{"compound": "AlN", "system": "carbon-on-nitrogen substitution adjacent to a hafnium-on-aluminum substitution, charge +1, spin 1/2, about C3v symmetry, nucleus: Al with 4 N at 1.89 Å, 4.26 Å from the atom with the most spin, mean of 6 alike", "method": "HSE06", "remark": "the isotropic part lacks core polarization", "²⁷Al Fermi contact coupling A_iso [MHz]": -0.06, "b(²⁷Al) = (A∥ − A_iso)/2 [MHz]": 0.56}